r²SCAN predicts that Ca2O5Te in C2/c has an average phonon frequency of the Ca atoms of 221 cm^-1, an average phonon frequency of the Te atoms of 258 cm^-1 and an average phonon frequency of the O atoms of 437 cm^-1.
r²SCAN gives AlCa3N3 in Cmce an average phonon frequency of the Ca atoms of 213 cm^-1, an average phonon frequency of the Al atoms of 423 cm^-1 and an average phonon frequency of the N atoms of 426 cm^-1.
r²SCAN+rVV10 predicts that CaS6Sr5 in C2/m has an average phonon frequency of the Sr atoms of 125 cm^-1, an average phonon frequency of the Ca atoms of 169 cm^-1 and an average phonon frequency of the S atoms of 206 cm^-1.
r²SCAN predicts that Cu2HfTe2Se in C2/m has an average phonon frequency of the Cu atoms of 131 cm^-1, an average phonon frequency of the Hf atoms of 114 cm^-1, an average phonon frequency of the Te atoms of 121 cm^-1 and an average phonon frequency of the Se atoms of 155 cm^-1.
r²SCAN gives wurtsalt N2ZnZr in P3m1 an average phonon frequency of the Zn atoms of 163 cm^-1, an average phonon frequency of the Zr atoms of 202 cm^-1 and an average phonon frequency of the N atoms of 497 cm^-1.
r²SCAN gives B2Fe5P in I4/mcm an average phonon frequency of the Fe atoms of 225 cm^-1, an average phonon frequency of the B atoms of 544 cm^-1 and an average phonon frequency of the P atoms of 316 cm^-1.
r²SCAN+rVV10 predicts that I6PbTl4 in Pbam has an average phonon frequency of the Tl atoms of 39 cm^-1, an average phonon frequency of the Pb atoms of 59 cm^-1 and an average phonon frequency of the I atoms of 63 cm^-1.
r²SCAN gives MgSiP2 in Pna21 an average phonon frequency of the Mg atoms of 245 cm^-1, an average phonon frequency of the Si atoms of 351 cm^-1 and an average phonon frequency of the P atoms of 292 cm^-1.
r²SCAN predicts that CaAu in Cmcm has an average phonon frequency of the Ca atoms of 154 cm^-1 and an average phonon frequency of the Au atoms of 66 cm^-1.
r²SCAN predicts that CuHg2InS4 in Pmn21 has an average phonon frequency of the Cu atoms of 113 cm^-1, an average phonon frequency of the Hg atoms of 57 cm^-1, an average phonon frequency of the In atoms of 121 cm^-1 and an average phonon frequency of the S atoms of 247 cm^-1.
r²SCAN+rVV10 gives NaC3H2O3N3·H2O in P-1 an average phonon frequency of the Na atoms of 193 cm^-1, an average phonon frequency of the C atoms of 991 cm^-1, an average phonon frequency of the O atoms of 475 cm^-1, an average phonon frequency of the N atoms of 745 cm^-1 and an average phonon frequency of the H atoms of 1711 cm^-1.
r²SCAN gives azurite Cu3(CO3)2(OH)2 an average phonon frequency of the Cu atoms of 209 cm^-1, an average phonon frequency of the H atoms of 1708 cm^-1, an average phonon frequency of the C atoms of 998 cm^-1 and an average phonon frequency of the O atoms of 515 cm^-1.
r²SCAN predicts that Fe3Sb2Ti2 in R3m has an average phonon frequency of the Ti atoms of 222 cm^-1, an average phonon frequency of the Fe atoms of 219 cm^-1 and an average phonon frequency of the Sb atoms of 158 cm^-1.
r²SCAN gives Ag2BaF2Se2Sr in P4mm an average phonon frequency of the Ag atoms of 69 cm^-1, an average phonon frequency of the Ba atoms of 101 cm^-1, an average phonon frequency of the Sr atoms of 118 cm^-1, an average phonon frequency of the Se atoms of 124 cm^-1 and an average phonon frequency of the F atoms of 234 cm^-1.
r²SCAN gives Li3GdSb2 in P-3m1 an average phonon frequency of the Li atoms of 300 cm^-1, an average phonon frequency of the Gd atoms of 90 cm^-1 and an average phonon frequency of the Sb atoms of 104 cm^-1.
r²SCAN gives Al2Zr3 in P42/mnm an average phonon frequency of the Zr atoms of 138 cm^-1 and an average phonon frequency of the Al atoms of 276 cm^-1.